Computed values

* GaN, Be_{Ga}-F_{N}, charge +1, atom: Be with 3 N at 1.70 to 1.71 Å, part of the defect: r2SCAN ΔSCF (remark: such values missed their lab check, which had only other elements; functionals differ on Be's initial-state shifts) initial-state contribution to the Be 1s core-level shift relative to substitutional Be on the Ga site in charge state -1 0.77 eV, final-state contribution to the Be 1s core-level shift relative to Be on the Ga site in charge state -1 0.30 eV